{"compound": "t-phase HfO2 (P42/nmc) with 3.12% Sr (cation-site basis) and 1.56% compensating O vacancies (O-site basis)", "system": "in-plane cell vectors of the polar phase's (111) plane scaled by +3% biaxial strain, own orientation of lowest energy, one special quasi-random Hf31SrO63 cell", "method": "r2SCAN+rVV10", "remark": "the tetragonal cell is distorted, and is tetragonal only on average", "effective coordination number of Sr": 7.7, "mean Sr bond length [Å]": 2.548, "effective coordination number of Hf": 6.5, "mean Hf bond length [Å]": 2.137, "effective coordination number of O": 3.3, "mean O bond length [Å]": 2.142}
{"compound": "monoclinic P21/c ZrO2 with 3.12% cation-site Sr doping and 1.56% of O sites vacant for charge compensation", "system": "in-plane cell vectors of the polar phase's (001) plane scaled by -3% biaxial strain, own orientation of lowest energy, one special quasi-random Zr31SrO63 cell", "method": "r2SCAN+rVV10", "effective coordination number of Sr": 5.5, "mean Sr bond length [Å]": 2.387, "effective coordination number of Zr": 6.5, "mean Zr bond length [Å]": 2.112, "effective coordination number of O": 3.3, "mean O bond length [Å]": 2.113}
{"compound": "monoclinic P21/c HfO2 with 6.25% cation-site Sr doping and 3.12% of O sites vacant for charge compensation", "system": "in-plane cell vectors of the polar phase's (001) plane scaled by -2% biaxial strain, own orientation of lowest energy, one special quasi-random Hf30Sr2O62 cell", "method": "r2SCAN+rVV10", "effective coordination number of Sr": 5.7, "mean Sr bond length [Å]": 2.393, "effective coordination number of Hf": 6.4, "mean Hf bond length [Å]": 2.102, "effective coordination number of O": 3.3, "mean O bond length [Å]": 2.107}
{"compound": "Ba-doped SrTiO3 perovskite (3 Ba replacing Sr per 4 f.u.)", "system": "lowest arrangement found, (111) film at +2% biaxial strain, space group Pm", "method": "r2SCAN+rVV10", "remark": "not checked against measurements; for one orientation of the dopants", "effective coordination number of Sr": 11.4, "maximum displacement of strontium atoms from their ideal sites [Å]": 0.18, "mean titanium–ligand distance [Å]": 1.942, "length of the shortest bond to any titanium atom [Å]": 1.854, "effective coordination number of Ti": 4.9, "maximum displacement of titanium atoms from their ideal sites [Å]": 0.23}
{"compound": "monoclinic ZrO2 (P21/c) with compensating vacancies on 3.12% of the O sites and 6.25 cat.% Sr successively filling adjacent cation planes perpendicular to the b axis of the polar phase", "system": "supercell of Zr30Sr2O62, σij = 0 for all components", "method": "r2SCAN+rVV10", "effective coordination number of Sr": 5.9, "mean Sr bond length [Å]": 2.429, "effective coordination number of Zr": 6.5, "mean Zr bond length [Å]": 2.136, "effective coordination number of O": 3.3, "mean O bond length [Å]": 2.141}